Computed values

formula, symmetry, system, functional, remark, highest phonon wavenumber at q = 0 (without LO–TO splitting) [cm^-1]
tetragonal Ti2Sn, No. 139, +2.4% shear strain between [001] and [100], PBEsol, without LO-TO splitting, 268